DFT results

With HSE, we obtain for Ce1 Cr1 O1 S2 (C2/m, monoclinic) a calculated band gap of 0.98 eV.
With r²SCAN, we obtain for the 193Ir nuclear gamma resonance (NGR) spectrum of Ir1 Rh2 Ta1 (P4/mmm, tetragonal) an isomer shift at Ir nuclei with respect to a metallic Ir absorber of 0.89 mm/s.
With r²SCAN, we obtain for Mg3 O6 Po1 (R-3, rhombohedral) a volume per atom of 11.7 A^3/atom.
Calculations on Bi1 F6 Ga1 (R-3, rhombohedral) with r²SCAN yield a magnitude of the Ga quadrupole coupling constant of 2.31 MHz, a highest zero-field quadrupole resonance frequency of the Ga nuclei of 1.15 MHz, a Vzz at the F nucleus of 10.9 ×10²¹ V/m² and a ηQ(F) of 0.27.
Calculations on Au2 Sb1 Sc5 (I4/mcm, tetragonal) with r²SCAN yield a bulk resistivity times mean free path along the axis where the product is largest of 34.8 ×10⁻¹⁶ Ω m².
With r²SCAN, we obtain for Pt2 Rh1 Ta1 (P4/mmm, tetragonal) an avg. Bader vol. (Ta) of 12.0 Å3, an avg. Bader vol. (Rh) of 14.8 Å3 and an avg. Bader vol. (Pt) of 17.0 Å3.
Calculations on Al1 H6 Na1 Rb2 (Fm-3m, cubic) with r²SCAN yield a mean Bader charge on rubidium atoms of 0.78 e, a mean Bader charge on sodium atoms of 0.84 e, a mean Bader charge on aluminum atoms of 2.33 e and a mean Bader charge on hydrogen atoms of -0.79 e.
With r²SCAN, we obtain for Mn1 Pd3 Si4 Y2 (P-4m2, tetragonal) an Y 4d projected DOS at the Fermi level (states/eV per Y atom) of 0.52, a Mn 3d projected DOS at the Fermi level (states/eV per Mn atom) of 0.57, a Pd 4d projected DOS at the Fermi level (states/eV per Pd atom) of 0.29 and a Si 3p projected DOS at the Fermi level (states/eV per Si atom) of 0.28.
With r²SCAN, we obtain for Hf1 S1 Zr1 (P3m1, trigonal) a calculated band gap of 0.00 eV.
Calculations on F8 Ni2 Pt1 (C2/m, monoclinic) with r2SCAN+U yield an electron band mass of 3.40 m_0.
With r2SCAN+rVV10, we obtain for Mg5 Sb4 Sr1 (P-3m1, trigonal) an electron band mass of 0.33 m_0.
Calculations on In1 Pd8 Te2 (C2/m, monoclinic) with r²SCAN yield a compression modulus of 116 GPa.
Calculations on RbPtGe2 (Cmcm) with r²SCAN yield a Pt 5d projected DOS at the Fermi level (states/eV per Pt atom) of 0.26, a Ge 4s projected DOS at the Fermi level (states/eV per Ge atom) of 0.044 and a Ge 4p projected DOS at the Fermi level (states/eV per Ge atom) of 0.51.
With r²SCAN, we obtain for Hf1 Sc6 Zr5 (C2/m, monoclinic) a DOS at EF with SOC of 1.52 per eV per atom and a cohesive energy per atom with spin-orbit coupling (SOC) of 4.75 eV/atom.
Calculations on Cu3 Rb1 Se2 (P-3m1, trigonal) with r2SCAN+rVV10 yield an n-type DOS effective mass of 0.54 m_0, an effective DOS Nc (T = 300 K) of 1e+19 per cm³, an energy difference between the first and second conduction bands of 0.72 eV, a mh of 0.83 m_0, an effective hole mass for density of states calculations of 1.3 m_0 and a NV (300 K) of 3.9e+19 per cm³.
Calculations on Y2Ru5Ga9 (I4/mmm) with r²SCAN yield a Ru–Ga nearest-neighbor distance of 2.41 Å and an Y–Ga nearest-neighbor distance of 2.97 Å.